{"formula": "Pd", "sg": "Fm-3m", "case": "(111) surface, 8.9 Å film", "xc": "revPBE", "average DOS within approximately ±0.2 eV of the Fermi level [states/eV per atom]": 2.229}
{"formula": "ordered Zr₀.₅Ti₀.₅Si", "case": "(100) thin film, thickness: approx. 8 Å, indexing: ordered cell, substitution: Ta for outermost Ti", "xc": "PBE", "average DOS within approximately ±0.2 eV of the Fermi level [states/eV per atom]": 0.624}